H-transfer step from adsorbed CH3NCH to the Ni(111) surface, CH3NCH* → CH3NC* + H* | RPBE//rev-vdW-DF2 (remark: not checked against measurements) | ΔE_rxn (species adsorbed separately) -0.41 eV
reaction AlH2(MeCp)* → AlH2* + (MeCp)* on Al-terminated D023-ZrAl3(110) | RPBE//rev-vdW-DF2 (remark: this method puts whole depositions too far uphill) | ΔE_rxn (species adsorbed separately) 0.33 eV
*NH3 + *Br → *NH2 + *HBr on W(110) | optB88-vdW//rev-vdW-DF2 (remark: not checked against measurements) | ΔE_rxn (species adsorbed separately) 1.60 eV
Cl/Si0.5Ge0.5(100)-(2×1) at a coverage of one Cl on each dimer atom, etch step (*Si)2SiCl2 → the surface without it + SiCl2(g) (SiCl2 leaving; once the site has reacted with 1 HCl), at the Si that starts bonded to Cl at 2.06, Cl at 2.07, Si at 2.36 and Si at 2.38 Å, whose 2.36 Å bond breaks, whose 2.38 Å bond breaks, 1.22 nm² cell | RPBE//r2SCAN+rVV10 (remark: not checked against measurements; includes the strain of a crowded layer; one random arrangement of the alloy; other bonds change too) | E(adsorbed products) − E(reactants), before desorption 1.52 eV
the reaction Si2H6* → SiH3SiH2* + H* on Rh(211) precovered with 1.7 hfac per nm², 1.78 nm² cell, hfac: hexafluoroacetylacetonate | optB88-vdW//rev-vdW-DF2 (remark: not checked against measurements; an adsorbed state may be short-lived; only a state on top of the layer, and a chemisorbed one may have been missed; it may split as it lands; the layer rearranges into a higher form than its reference, and a lower one may exist; an adsorbate has partly split; the layer has a lower arrangement that the search missed; the search may have missed a lower arrangement of the layer) | ΔE_rxn (species adsorbed separately) -2.66 eV
elementary step Ta(CO)3(ad) → Ta(CO)2(ad) + CO(ad) on ε-TaN(10-11) terminated by N atoms | rev-vdW-DF2 (remark: this method puts whole depositions too far uphill) | ΔE_rxn (species adsorbed separately) -0.09 eV
HCHO(ads) → CH2(ads) + O(ads) on C54-TiSi2(131) (Si/Ti termination, a < b < c) | RPBE//rev-vdW-DF2 (remark: not checked against measurements) | ΔE_rxn (species adsorbed separately) -1.34 eV
dissociation of adsorbed CH3OH into adsorbed CH3 and adsorbed OH on Ir(211) bearing 1.6 acetylacetonate ligands per nm², 1.82 nm² cell, acac: acetylacetonate | r2SCAN+rVV10//rev-vdW-DF2 (remark: not checked against measurements; the layer has a lower arrangement that the search missed; the search may have missed a lower arrangement of the layer) | ΔE_rxn (species adsorbed separately) -0.90 eV
*AlH2 → *AlH + *H on NiAl(100) (Al-terminated) | RPBE//rev-vdW-DF2 (remark: this method puts whole depositions too far uphill) | ΔE_rxn (species adsorbed separately) -0.35 eV
reaction SiF* → F* + Si* on Si-terminated tetragonal WSi2(112) precovered with 12.1 O per nm², surface cell area 1.24 nm² | optB88-vdW//rev-vdW-DF2 (remark: not checked against measurements; the surface itself rearranges; the layer rearranges into a higher form than its reference, and a lower one may exist; an adsorbed state may be short-lived; may include a further rebuilding of the surface) | ΔE_rxn (species adsorbed separately) -0.72 eV
β-Si3N4(0001) with 6.0 NH2 and 6.0 NH per nm², etch step (*N)2(*NH)SiBr + HCl(g) → (*N)2(*NH)SiCl + HBr(g) (HCl replacing Br), 1.50 nm² cell | r2SCAN+rVV10 (remark: not checked against measurements) | net energy change from isolated reactants to isolated products -0.04 eV
amorphous Si2N2O with 1.7 NH2, 3.4 OH and 3.4 NH per nm², etch step (*N)(*O)2SiF + HF(g) + HF(g) → (*N)(*O)SiF2 + *OH + HF(g) (HF breaking the Si-O back bond, with a second HF as the proton's relay), at the Si that starts bonded to F at 1.59, O at 1.62, O at 1.62 and N at 1.70 Å, whose 1.62 Å bond breaks, 1.18 nm² cell | r2SCAN+rVV10 (remark: not checked against measurements; its edge-sharing tetrahedra may be unusually reactive; one patch of a glass that a learned potential made; one site of one small amorphous model; the surface is metastable, as it has a lower form) | net energy change from isolated reactants to isolated products -0.48 eV | reaction energy from separated reactants to adsorbed products -1.17 eV | desorption energy of the gas-phase product 0.69 eV
(2×1)-reconstructed Ge(100) surface with each dimer atom capped by a single H, etch step (*Ge)GeCl3 → *GeCl + GeCl2(g) (GeCl2 leaving; once the site has reacted with 2 HCl), 1.28 nm² surface cell | HSE06-D3(BJ)//r2SCAN+rVV10 with a ωB97M-V cluster correction (remark: r2SCAN+rVV10 missed its lab check on desorption; may include the relief of strain in an etched pit) | reaction energy (products separated) 1.09 eV | desorption energy of the gas-phase product 0.58 eV
the reaction Hf(MeCp)2N* + H* → Hf(MeCp)N* + MeCpH* on Hf/N-terminated HfN(100), MeCpH: 1-methylcyclopentadiene | optB88-vdW//rev-vdW-DF2 (remark: this method puts whole depositions too far uphill; an adsorbate's ring lies on the surface, and has nearly left its metal) | ΔE_rxn (species adsorbed separately) 0.73 eV
chlorinated monoclinic HfO2(-111), with 9.2 Cl per nm², ligand transfer Cl* + HI → I* + HCl, which hands I to a top Hf atom (originally bonded to 4 O and 3 Cl), 1.31 nm² cell | rev-vdW-DF2//r2SCAN+rVV10 (remark: not checked against measurements; a far lower form of the product probably exists; includes the strain of a crowded layer; the product has a lower form) | energy of reaction between the separated reactants and the separated products 1.51 eV | desorption energy (E_des) of the gas-phase product 0.58 eV
α-quartz SiO2(0001) with 9.7 geminal silanols per nm², etch step (*O)SiF3 + HF(g) + HF(g) → *OH + HF(g) + SiF4(g) (HF breaking the last Si-O back bond, with a second HF as the proton's relay; once the site has reacted with 1 HF), 1.44 nm² cell | r2SCAN+rVV10 (remark: not checked against measurements; other bonds change too) | energy of reaction between the separated reactants and the separated products -0.22 eV | reaction energy from the separated reactants to the adsorbed products, before desorption -0.53 eV | combined desorption energy of the two gas-phase products 0.32 eV
dissociation of adsorbed CH3CH2I into CH3CHI* and H* on Ru(0001) bearing 2.9 trimethylenemethane per nm², 1.02 nm² cell, tmm: trimethylenemethane | rev-vdW-DF2 (remark: not checked against measurements) | ΔE_rxn (species adsorbed separately) 0.33 eV
otherwise H-terminated 3C-SiC(001)-(2×1) surface, reaction CH3* → CH2* + H* (decomposition of an adsorbed fragment; the group's H moves to a surface Si atom that is bonded to its site) at the two atoms of one dimer (Si-CH3 and bare Si), 1.52 nm² surface cell | RPBE//r2SCAN+rVV10 (remark: not checked against measurements) | ΔrE 0.66 eV
glassy GeSe, reaction Ge-Ge + HCl → Ge-Cl + H-Ge of one molecule with one Ge-Ge bond, avg. over 3 typical bond sites | r2SCAN on r2SCAN+rVV10 geometries (remark: the same calculation in r2SCAN+rVV10 missed its lab check on reaction energies; a learned potential made the glass; many such bonds gave no path) | net reaction energy E_rxn (reference: molecule in vacuum and empty glass matrix, negative values favorable) 1.19 eV
SiCl2CH3(a) → CH3(a) + SiCl2(a), CoSi2(110), Co/Si termination | RPBE//rev-vdW-DF2 (remark: not checked against measurements) | ΔE_rxn (species adsorbed separately) 0.29 eV
*CH3CHCHC → *CH3CCHC + *H on Ni2Al3(10-11) (Al-terminated) | rev-vdW-DF2 (remark: not checked against measurements) | ΔE_rxn (species adsorbed separately) -0.08 eV
Br elimination from adsorbed SiBrCl2 to adsorbed SiCl2 on Si-terminated ZrSi2(021) (lattice axes c < a < b) | optB88-vdW//rev-vdW-DF2 (remark: not checked against measurements) | ΔE_rxn (species adsorbed separately) -0.69 eV
Co(0001) surface, no adsorbates or surface termination groups, reaction WCl4* → WCl3* + Cl* (further dissociation; following WCl5 → WCl4* + Cl*; the grafted W is bonded to four Co of the surface), 0.84 nm² surface cell | RPBE//r2SCAN+rVV10 (remark: not checked against measurements) | ΔrE -0.14 eV | reaction energy for forming the product at the most favourable site found -0.12 eV
the reaction CH3OH* → CH3O* + H* on Mo(321) precovered with 6.3 Br per nm², 1.11 nm² cell | r2SCAN+rVV10//rev-vdW-DF2 (remark: not checked against measurements) | ΔE_rxn (species adsorbed separately) -1.47 eV